Calculated properties

rev-vdW-DF2 predicts that cyclo-CH2CH2CHCHCH_ads at the Ru(10-15) surface (remark: this method missed its lab check) has a formation energy relative to CH4(g) and H2(g) of 3.02 eV.
HISS gives a single water molecule incorporated molecularly or as two hydroxyl groups in melt-quenched amorphous InGaZnO4 (270 K/ps) (at a site beside a void where it rests at charge 0 as two hydroxyls, with O bonded to Ga at 1.85 Å, In at 2.09 Å, and O bonded to Zn at 1.96 Å, Zn at 2.01 Å, Zn at 2.15 Å, Fermi level at the conduction band minimum, against water vapour) (remark: a learned potential made the glass; not checked against measurements, and a related check on crystals missed; without dispersion; one site in one model) an E^f (q = 0) of -2.09 eV.
rev-vdW-DF2 predicts that Al(CH3)F adsorbed on Rh(211) (remark: this method missed its lab check; some starts fell apart, so it may be short-lived) has an E_f (vs. Al(s), CH4(g), HF(g), H2(g)) of -2.78 eV.
optB88-vdW//rev-vdW-DF2 gives O(ads) on Mo(110) with an existing CO coverage of 10.7 nm⁻² (cell cross-section 1.12 nm^2) (remark: the same calculation in rev-vdW-DF2 missed its lab check on clean surfaces) a formation energy relative to H2O(g) and H2(g) of -1.03 eV and a ΔE_ads relative to the clean surface (positive = weaker adsorption) of 0.88 eV.
optB88-vdW//rev-vdW-DF2 gives CCCHO adsorbed on the Cu(111) surface (remark: the same calculation in rev-vdW-DF2 missed its lab check) a formation energy (gas-phase references: CH4, H2O, H2) of 5.81 eV.
optB88-vdW//rev-vdW-DF2 gives Zn(Me-amd) adsorbed on Co(0001) (Me-amd: N,N'-dimethylacetamidinate) (remark: the same calculation in rev-vdW-DF2 missed its lab check; some starts fell apart, so it may be short-lived) an E_f (vs. Zn(s), CH4(g), NH3(g), H2(g)) of 3.15 eV.
RPBE//rev-vdW-DF2 predicts that CCHCHCHCCHO adsorbed on the Ir(211) surface (remark: the same calculation in rev-vdW-DF2 missed its lab check) has a formation energy (gas-phase references: CH4, H2O, H2) of 8.05 eV.
r²SCAN+rVV10//rev-vdW-DF2 predicts that SiCl2CH3/RhSi(011) (MnP-type, Si-terminated, axes b < a < c) (remark: the same calculation in rev-vdW-DF2 missed its lab check; some starts fell apart, so it may be short-lived) has a formation energy w.r.t. CH4(g) + SiH4(g) + HCl(g) + H2(g) of -2.73 eV.
r²SCAN+rVV10//rev-vdW-DF2 gives CHNH adsorbed on Mo/Si-terminated tetragonal MoSi2(110) (remark: the same calculation in rev-vdW-DF2 missed its lab check) a formation energy (gas-phase references: CH4, NH3, H2) of 0.54 eV.
optB88-vdW//rev-vdW-DF2 gives CH3CHC* on Si-terminated C54-TiSi2(111) (remark: the same calculation in rev-vdW-DF2 missed its lab check) a formation energy relative to CH4(g) and H2(g) of 2.74 eV.
HISS gives an O vacancy near the interface of amorphous Al2O3 on amorphous InGa3Zn2O8 (3.0 Å into the amorphous Al2O3 from interface 1, at a site bonded to 3 Al, Fermi level at the VBM of amorphous InGa3Zn2O8, against O2 molecules) (remark: one site in one model; not checked against measurements) a defect formation energy E_f for q = +1 of 2.86 eV and a defect formation energy E_f for q = 0 of 6.21 eV.
HISS predicts that an O vacancy near the interface in HfO2/SiO2/Si(001) (4.5 Å into the amorphous HfO2 from interface 2, the first interface of SiO2 with HfO2, at a site bonded to 3 Hf, Fermi level at the VBM of Si, against O2 molecules) (remark: one site in one model; not converged with the cell's size; a lower structure may be missing; not checked against measurements) has a defect formation energy E_f for q = +2 of 3.46 eV.
HSE06 (relaxed in HSE06) predicts that interstitial Cl in amorphous In-Ga-Zn-O with an In:Ga:Zn atomic ratio of 3:1:1 (at a site where it rests at charge -1 as a chloride ion, with Cl bonded to In at 2.60 Å, In at 2.76 Å, In at 2.80 Å, In at 2.91 Å, Fermi level at the conduction band minimum, against ½Cl2) (remark: a learned potential made the glass; not checked against measurements; one site in one model) has an E^f (q = -1) of -0.45 eV.
HSE06 (relaxed in HSE06) predicts that one added water molecule (whole or as two hydroxyls) in amorphous In-Ga oxide (In:Ga = 1:1) (at a site beside a void where it rests at charge 0 as two hydroxyls, with O bonded to In at 2.15 Å, Ga at 2.19 Å, In at 2.34 Å, and O bonded to In at 2.21 Å, In at 2.29 Å, Fermi level at the conduction band minimum, against water vapour) (remark: a learned potential made the glass; not checked against measurements, and a related check on crystals missed; without dispersion; one site in one model) has an E^f (q = 0) of -0.87 eV.